First-principles data

We ran Boltzmann equation in PET-MAD, on a structure that the potential relaxed and DFT didn't on Li2CuAlP2 [P-4m2] (temperature: 300) and found that its mean phonon thermal conductivity κ<sub>ph</sub> at 300 K from the Peierls-Boltzmann equation with a learned interatomic potential is 3.61 W/mK, its lattice contribution to the thermal conductivity at 300 K, maximum over all directions (Boltzmann transport, machine-learnt potential) is 3.98 W/mK, its min. principal κ<sub>L</sub> (300 K, BTE, MLIP) is 2.86 W/mK, its max/min LTC anisotropy at 300 K (MLIP-BTE) is 1.39, its average lattice thermal conductivity without isotope scattering at 300 K from the Boltzmann transport equation with a machine-learned interatomic potential is 3.68 W/mK and its avg. phonon linewidth/frequency (300 K, BTE, ML potential) is 2.60 %. We ran r²SCAN on Zn<sub>2</sub>Ga<sub>2</sub>O<sub>5</sub> [No. 44] and found that its ρ is 5.01 g/cm3, its energy above the lowest-energy combination of other phases is 141 meV per atom and its energy of cohesion is 4.32 eV per atom. When TaFeAs [No. 216] (temperature: 300) is calculated with r²SCAN, the lattice thermal conductivity along the c axis at 300 K (BTE, r2SCAN) is 28.19 W/mK. We ran r²SCAN on LiBe2BO4 [Pmn21] and found that its ρ is 2.96 g/cm3, its energy above the lowest-energy combination of other phases is 7 meV per atom and its energy of cohesion is 6.10 eV per atom. When CsBaBi [No. 129] is calculated with r²SCAN, the average volume per atom is 56 Å^3/atom. When TlLa<sub>6</sub>Te<sub>8</sub> [No. 225] is calculated with r2SCAN+rVV10, the G is 24 GPa and the elastic modulus (E) is 61 GPa. We ran r²SCAN on ZnInGa<sub>2</sub> [No. 136] and found that its ρ is 6.18 g/cm3, its energy of cohesion is 2.23 eV per atom and its density of states at the Fermi level is 0.267 per eV per atom. When Cu<sub>6</sub>Cr<sub>3</sub>RhMo<sub>4</sub>O<sub>24</sub> [No. 148] is calculated with HSE06, on the structure from r2SCAN, the optical permittivity ε<sub>opt</sub> is 7.71.